Simulation summary

Ca-doped monoclinic ZrO<sub>2</sub> (P21/c) with Ca on 3.12% of cation sites and charge-compensating vacancies on 1.56% of O sites, polar-phase (001) in-plane lattice, ε<sub>∥</sub> = +1%, this phase in its lowest-energy epitaxial orientation, single quasirandom Zr<sub>31</sub>CaO<sub>63</sub> supercell | DFT (PBEsol) (remark: not checked against measurements) | shortest edge of the pseudocubic cell: 5.105 Å | middle edge of the pseudocubic cell: 5.259 Å | longest edge of the pseudocubic cell: 5.312 Å
WF<sub>6</sub>/RuAl(110), clean surface, coverage 1.00 per nm², reacted: split into WF4 (on Al and Ru) and 2 × F (on Al and Ru), 2 W-F bonds opened | rev-vdW-DF2 (remark: the same calculation in r2SCAN+rVV10 missed its lab check; other products may be lower) | reactive adsorption energy from the gas (negative if exothermic): -2.34 eV
I⁺ fragment ion production via e⁻ + GeI<sub>4</sub> → GeI<sub>3</sub> + I⁺ + 2e⁻ in the gas phase | ωB97M-V//ωB97X-D3(BJ) (remark: not checked against measurements) | thermochemical threshold energy at 0 K: 12.52 eV
scission of surface-bound CC(C)O into surface-bound CCO and a carbon adatom on Mo(110) | r2SCAN+rVV10//rev-vdW-DF2 (remark: not checked against measurements) | reaction energy (each species adsorbed separately): -0.75 eV
Pb<sub>2</sub>BiAuTe<sub>2</sub>S<sub>3</sub> in Pmmn, geometry optimized at the r²SCAN level, axis convention a < c < b | DFT (PBEsol) (remark: without dispersion, so weakly bound layers or chains may lie too far apart) | ballistic conductance per area (across the (001) plane): 0.00583 ×10¹⁵ S/m² | ballistic conductance per area (across the (100) plane): 0.115 ×10¹⁵ S/m² | ballistic conductance per area (across the (010) plane): 0.0963 ×10¹⁵ S/m² | ballistic conductance per area (across the (110) plane): 0.118 ×10¹⁵ S/m² | ballistic conductance per area (across the (101) plane): 0.106 ×10¹⁵ S/m² | ballistic conductance per area (across the (011) plane): 0.0590 ×10¹⁵ S/m²
a single N adatom on bare TiN(111), ending in Ti | RPBE (remark: not checked against measurements; the slab's magnetism may be an artefact) | adsorption energy from the free atom (negative if bound): -7.311 eV
InGaZnO<sub>4</sub> (amorphous), O atom (bonded to 1 In, 1 Ga and 2 Zn; 3.32 Å from the defect) at an O vacancy (charge +2; the missing O was bonded to 1 In, 1 Ga and 1 Zn; nearest metals Ga at 2.3 Å, In at 2.5 Å, Zn at 2.7 Å, Ga at 2.7 Å and Ga at 3.2 Å) | LAK on r2SCAN geometries (remark: such values missed their lab check; a learned potential made the glass) | quadrupole coupling C_Q of ¹⁷O: 1.79 MHz
alpha-Al<sub>2</sub>O<sub>3</sub> in R-3c, manganese-for-aluminum substitution (Mn<sub>Al</sub>), lowest-energy configuration for each charge state | hybrid DFT (HSE06) (remark: the supercell may bias an open shell's anisotropy; not checked against measurements) | change in formation energy at a hydrostatic volume change of -1.5% (charge -1, Fermi level at the valence band top): 199 meV | change in formation energy at a hydrostatic volume change of +1.5% (charge -1, Fermi level at the valence band top): -196 meV | change in formation energy at -2% biaxial strain in the (001) plane (charge -1, Fermi level at the valence band top): 414 meV | change in formation energy at +2% biaxial strain in the (001) plane (charge -1, Fermi level at the valence band top): -627 meV | change in formation energy at -1% strain under uniaxial stress along [100] in the most favourable orientation (charge -1, Fermi level at the valence band top): 70 meV | change in formation energy at +1% strain under uniaxial stress along [100] in the most favourable orientation (charge -1, Fermi level at the valence band top): -113 meV
C2/m β-Ga<sub>2</sub>O<sub>3</sub> as a free-standing (010) film of 10 cation layers, Miller indices referred to a 12.2 × 3.0 × 5.8 Å cell, NH substituted for O, 3 per 69 Å² surface cell on each side | r2SCAN+rVV10 (remark: not checked against measurements) | mean bond length in cation layer 1 (counted from the surface, mean of both faces): 1.873 Å | mean bond length in cation layer 2 (counted from the surface, mean of both faces): 1.937 Å | mean bond length in cation layer 3 (counted from the surface, mean of both faces): 1.932 Å | mean bond length in cation layer 4 (counted from the surface, mean of both faces): 1.930 Å | mean bond length in cation layer 5 (counted from the surface, mean of both faces): 1.929 Å
amorphous Si<sub>40</sub>O<sub>70</sub> (SiOₓ, x = 1.75), reaction Si-Si + HF → Si-F + H-Si of one molecule with one Si-Si bond, at one 2.29 Å bond selected for low transition-state energy, attacked Si coordinated by 3 O and 1 Si, leaving Si by 3 O and 1 Si, its other bonds at 100°, 109° and 120° to the breaking bond | r2SCAN+rVV10 (remark: this method missed its lab check on reaction energies; the glass is a bond-switching model) | free energy of reaction (each gas at 1 bar, 25 °C): -0.69 eV | free energy of reaction (each gas at 1 bar, 400 °C): -0.09 eV | free energy of reaction (each gas at 1 bar, 900 °C): 0.70 eV
unsaturated bond on a Si atom bonded to three other Si atoms, close to the interface of SiO<sub>2</sub> on Si(001), d<sub>int</sub> = 0.8 Å (in Si, from interface #2) | TASK (remark: one site in one model; the same calculation in HSE06 failed its lab check) | transition level above valence band of Si (0/-1): 0.63 eV
CH<sub>3</sub>CH<sub>2</sub>CH<sub>2</sub>CH<sub>3</sub> adspecies on the Si termination of NbSi<sub>2</sub>(10-12) | detailed balance with unit sticking on r2SCAN+rVV10//rev-vdW-DF2 (remark: the same calculation in rev-vdW-DF2 missed its lab check on binding energies) | log10 of the desorption rate constant in s⁻¹ (200 °C): 11.6 | log10 of the desorption rate constant in s⁻¹ (300 °C): 12.1 | log10 of the desorption rate constant in s⁻¹ (400 °C): 12.5
a free-standing (101) film of 3 cation layers cut from tetragonal (P42/nmc) Hf0.5Zr0.5O2, indexed on a 3.6 × 3.6 × 5.2 Å cell, Hf and Zr in alternate planes, in-plane lattice relaxed, with areas as cut, bare | r2SCAN on r2SCAN+rVV10 geometries (remark: not checked against measurements) | energy of the crystal that it was cut from relative to the bulk monoclinic (P21/c) phase: 114.1 meV per cation
an O vacancy near the interface of amorphous HfO2 on amorphous InGaZnO4, 0.5 Å into the amorphous InGaZnO4 from interface 2, total charge +1, reaction: H in the O vacancy → the vacancy + H on a nearby anion | DFT (r2SCAN) (remark: one path at one site in one model; not checked against measurements) | forward barrier: 1.51 eV
amorphous Si<sub>3</sub>N<sub>4</sub> with surface densities of 4.3 NH<sub>2</sub> and 4.3 NH per nm², reaction [C5H7O2]* + MoCl5 → Cl* + [C5H7O2]MoCl4 at a full inhibitor layer of acetylacetone (enol) (bound by Hacac + NH2* → C5H7O2* + NH3; 3.4 per nm²), less one molecule per cell,, 1.16 nm² supercell, gas pressure 10 Pa | transition-state theory on r2SCAN+rVV10 (remark: not checked against measurements; its edge-sharing tetrahedra may be unusually reactive; one patch of a glass that a learned potential made; the slab has a lower form; with estimated vibrations) | log10 of the net rate per site in s⁻¹, ignoring competing reactions (250 °C): -19.9 | log10 of the net rate per site in s⁻¹, ignoring competing reactions (400 °C): -15.9 | log10 of the net rate per site in s⁻¹, ignoring competing reactions (550 °C): -13.3
clean NiSi(010) surface (indexed in Pnma with b as the shortest axis), Al atom (in C3H10AlN; bonded to H and N, and to Ni and Si of the surface) of reacted AlH3(NMe3) (split into C3H11AlN (on Ni and Si) and H (on Si)), coverage 0.89 × 10¹⁴ cm⁻² | RPBE ΔSCF on r2SCAN+rVV10 geometries (remark: not checked against measurements; the thin slab distorts; the surface is metastable, as it has a lower form; other products may be lower) | core-level Al 2p3/2 binding-energy shift (relative to Al bonded to 3 H and N in gaseous AlH3(NMe3), after adding the adsorbate-free surface's work function): -0.33 eV